{"formula": "lithium thallium fluoride (Li₃TlF₆)", "sg": "R3", "case": "gap: G0W0", "xc": "the Bethe-Salpeter equation (on r2SCAN's bands, from G0W0's gap)", "calculated excitation energy of the lowest bright exciton (using the G0W0 quasiparticle gap) [eV]": 5.56}
{"formula": "BaTeF6", "sg": "P21/c", "xc": "the Bethe-Salpeter equation (on r2SCAN's bands, from G0W0's gap)", "calculated excitation energy of the lowest bright exciton (using the G0W0 quasiparticle gap) [eV]": 6.66}
{"formula": "(BF₃)(SOF₂)(CF₄)₂", "sg": "P1", "case": "gap: G0W0", "xc": "the Bethe-Salpeter equation (on r2SCAN's bands, from G0W0's gap)", "calculated excitation energy of the lowest bright exciton (using the G0W0 quasiparticle gap) [eV]": 6.19}
{"formula": "LiSbO2", "sg": "P21/c", "case": "gap: G0W0", "xc": "the Bethe-Salpeter equation (on r2SCAN's bands, from G0W0's gap)", "calculated excitation energy of the lowest bright exciton (using the G0W0 quasiparticle gap) [eV]": 4.19}
{"formula": "lithium aluminum niobium oxide (Li₄Al₃NbO₈)", "sg": "R3m", "case": "gap: G0W0", "xc": "the Bethe-Salpeter equation (on r2SCAN's bands, from G0W0's gap)", "calculated excitation energy of the lowest bright exciton (using the G0W0 quasiparticle gap) [eV]": 2.69}
{"formula": "NH₄Na₂Tl₃Be₂InAlF₁₄", "sg": "P1", "xc": "the Bethe-Salpeter equation (on r2SCAN's bands, from G0W0's gap)", "calculated excitation energy of the lowest bright exciton (using the G0W0 quasiparticle gap) [eV]": 5.59}
{"formula": "rubidium erbium chloride (Rb₂ErCl₅)", "sg": "Pnma", "xc": "the Bethe-Salpeter equation (on r2SCAN's bands, from G0W0's gap)", "remark": "4f levels left out", "calculated excitation energy of the lowest bright exciton (using the G0W0 quasiparticle gap) [eV]": 7.16}
{"formula": "In3Ge(PF6)3ClF", "sg": "P1", "case": "gap: G0W0", "xc": "the Bethe-Salpeter equation (on r2SCAN's bands, from G0W0's gap)", "calculated excitation energy of the lowest bright exciton (using the G0W0 quasiparticle gap) [eV]": 5.94}